Simulation summary

As measured, GaAs (F-43m) has an electron affinity of 4.07 eV (300 K).
Q: What does DFT-PBE give for the (10-10) surface plane of 2H-gallium monoarsenide (10.6 Å thick film)?
A: The electron affinity is 4.06 eV.

Q: What does r2SCAN+D3(BJ) give for a sheet of alpha-PtO2 (space group P-3m1) (3 layers)?
A: The electron affinity is 5.53 eV.

As measured, KI (Fm-3m) has an electron affinity of 1.1 eV.
Q: What does PBEsol+D3 give for the (110) surface plane of B2 potassium iodide (6.1 Å thick film)?
A: The electron affinity is 2.08 eV.

Task: estimate the DFT (LDA) result for a nanosheet of 1T-hafnium(IV) sulfide (3-layer-thick film).
Answer: electron affinity 5.50 eV

Task: estimate the revPBE result for the (010) surface of In3AlP4 (space group Cm) (6.2 Å film).
Answer: electron affinity 4.44 eV

Task: estimate the DFT-PBEsol result for a sheet of MoWS2Se2 (remark: doubtful).
Answer: electron affinity 4.22 eV

Task: estimate the DFT-PBE result for the (001) surface plane of ordered Sn0.5Ge0.5O2 (space group #113) (12.2 Å thick film).
Answer: electron affinity 5.73 eV

Q: What does SCAN give for the (10-10) surface plane of scandium indium nitride (Sc2InN3) (space group #164) (8.4 Å thick film)?
A: The electron affinity is 3.36 eV.

Task: estimate the DFT (LDA) result for a nanosheet of ordered GeS0.5Se0.5 (space group #26) (1-layer).
Answer: electron affinity 3.50 eV

Q: What does HSE06@PBE give for the (100) surface plane of ordered InSe0.5S0.5 (space group #31) (6.1 Å thick film)?
A: The electron affinity is 4.55 eV.

Task: estimate the r2SCAN+rVV10 result for a nanosheet of 3R-tungsten(IV) sulfide (2-layer-thick film) (remark: doubtful).
Answer: electron affinity 3.89 eV

Q: What does DFT-PBEsol give for Al_Cd in a sheet of CdI2 (cadmium diiodide) (doped with 14.3% aluminum, biaxially strained in-plane by +2.25%)?
A: The electron affinity is 4.20 eV.

In experiments on SnO (P4/nmm), the electron affinity is 3.8 eV (printed film about 4 nm thick, UPS).
Task: estimate the vdW-DF-C09 result for a nanosheet of romarchite (tin(II) oxide) (3-layer-thick film).
Answer: electron affinity 3.75 eV

Task: estimate the r2SCAN+rVV10 result for a nanosheet of hafnium platinum sulfide (HfPtS4) (space group #10) (1-layer) (remark: doubtful: the cell's symmetry or starting geometry may have kept it from a lower structure).
Answer: electron affinity 5.26 eV

Task: estimate the HSE06@PBE result for the (10-11) surface plane of gallium aluminum oxide (GaAlO3) (space group #148) (16.1 Å thick film).
Answer: electron affinity 3.84 eV

When CdS (P63mc) is measured, the electron affinity is 4.5 eV (approximate value).
Q: What does DFT-r2SCAN give for the (11-20) surface plane of wurtzite cadmium monosulfide (8.2 Å thick film)?
A: The electron affinity is 4.04 eV.

Experimentally, AlAs (F-43m) has an electron affinity of 3.5 eV (approximate value).
Task: estimate the PBE0@PBE result for the (110) surface plane of cubic aluminium arsenide (6.1 Å thick film).
Answer: electron affinity 4.55 eV

Q: What does DFT-r2SCAN give for the (110) surface plane of chalcopyrite magnesium silicon arsenide (8.4 Å thick film)?
A: The electron affinity is 4.27 eV.

Q: What does DFT-PBE give for the (010) surface plane of M'-type lutetium orthotantalate (5.4 Å thick film)?
A: The electron affinity is 2.91 eV.

Q: What does PBE0@PBE give for the (001) surface plane of indium gallium aluminum nitride (InGaAlN3) (space group #4) (9.8 Å thick film)?
A: The electron affinity is 3.87 eV.

Q: What does DFT-r2SCAN give for a nanosheet of WSeTe (space group #186) (3-layer-thick film) (remark: doubtful)?
A: The electron affinity is 3.33 eV.

Task: estimate the PBE+D3(BJ) result for a nanosheet of MoSSe (space group #8) (1-layer) (remark: doubtful).
Answer: electron affinity 3.79 eV

Task: estimate the DFT-PBE result for the (10-10) surface of AlGa5N6 (space group P31m) (9.6 Å film).
Answer: electron affinity 3.99 eV

Q: What does HSE06@PBE give for the (010) surface plane of ordered Mg0.75Zn0.25O (space group #12) (6.0 Å thick film)?
A: The electron affinity is 2.94 eV.